Calculated properties

Formula	Symmetry	Theory	Remark	Volume per atom [Å3/atom]
Co4 Ta1	#87	SOGGA11	doubtful: it relaxed to a cell whose proportions differ from the given one's by over 8%	12.5
Hg2 Se4 Te1 Zn3	#44	DFT (r2SCAN)	-	26.5